Cd4SSe2Te [P-4m2, No. 115] was studied in PET-OMAD-S (machine-learned potential), where its elastic modulus C44 equals 21.20 GPa, its Voigt-Reuss-Hill Poisson ratio ν_VRH equals 0.364, its longitudinal acoustic velocity (polycrystalline average) equals 3.559 km s⁻¹, its transverse sound velocity vt of the polycrystalline aggregate equals 1.645 km s⁻¹ and its θD from elastic constants equals 180.3 K.
Pb2SrCs2Se2S2 [C2/m, No. 12] was studied in PET-MAD-S 1.6+D3(BJ) (machine-learned potential), where its bulk modulus B equals 21 GPa.
HgMgTe2 [Pmn21, No. 31] was studied in HSE, where its computed lowest direct band-gap energy E_dir equals 1.067 eV.
BaCsN3O6 [R3, No. 146] (on the lattice of CsCaN3O6) was studied in GGA-PBEsol (remark: without LO-TO splitting), where its highest optical phonon frequency at Γ equals 1371 cm⁻¹.
CdI2-type titanium(IV) telluride (+4.5% shear strain between [1-100] and [11-20]) was studied in HISS, where its average DOS within approximately ±0.2 eV of the Fermi level equals 0.248 states/eV per atom and its average vF equals 4.377 10⁵ m/s.
Ge3Si2C [I-4m2, No. 119] was studied in PET-OMAD-S (machine-learned potential) (remark: without LO-TO splitting), where its highest optical phonon frequency at Γ equals 545 cm⁻¹.
Within PET-MAD-S 1.6+D3(BJ) (machine-learned potential), MgZn2S2Te [P3m1] is found to have a V/N of 23.1 Å³ per atom.
Within optPBE-vdW, Ta2Ge3 [I4/mmm] is found to have an average DOS within approximately ±0.2 eV of the Fermi level of 0.480 states/eV per atom.
Within PET-OMat-S (machine-learned potential), Pb4CaSe2S3 [C2/m, No. 12] is found to have a G_VRH of 26.52 GPa, a VRH-averaged elastic modulus E of 67.43 GPa, a highest Gamma-point phonon wavenumber of the calculated cell of 198.7 cm⁻¹, an enthalpy of mixing ΔH_mix from the I4/m end members CaPb4S5 and CaPb4Se5 of 7.677 meV atom⁻¹, a Voigt-Reuss-Hill Poisson ratio ν_VRH of 0.271 and a longitudinal acoustic velocity (polycrystalline average) of 3.540 km s⁻¹.
Al3Nb2 [P4/m, No. 83] (on the lattice of Zr2Al3) was studied in r²SCAN, where its mean NN distance equals 2.799 Å and its ⟨d⟩ from the Nb site to its 12 NNs equals 2.980 Å.
Within DFT-LDA, SnCa2Te2Se [C2/m, No. 12] (remark: doubtful: it includes the strain energy of another functional's geometry) is found to have an enthalpy of mixing ΔH_mix from the P-3m1 end members Ca2SnTe3 and Ca2SnSe3 of 32.13 meV atom⁻¹.
Within MS-B86bl, InCu2 [C2/c, No. 15] (+1.2% biaxial strain in the (010) plane) is found to have an average DOS within approximately ±0.2 eV of the Fermi level of 0.277 states/eV per atom.
Within DFT-LDA, AlLa2Y [P4/mmm] is found to have an average DOS within approximately ±0.2 eV of the Fermi level of 1.318 states/eV per atom and an average vF of 3.031 10⁵ m/s.
H4NiO2Br2 [C2/m, No. 12] was studied in PBEsol+DMFT, where its largest paramagnetic-state d-shell local moment at long times equals 1.857 Bohr magnetons and its largest instantaneous d-shell magnetic moment equals 1.896 Bohr magnetons.
Pd5Hf [Cmmm, No. 65] was studied in GGA-PBEsol, where its softest optical mode frequency at q = 0 (negative if unstable) equals 115.3 cm⁻¹.
cadmium peroxide (CdO2) [Pa-3, No. 205] (on the lattice of ZnO2) was studied in HSE, where its computed bandgap energy equals 3.84 eV.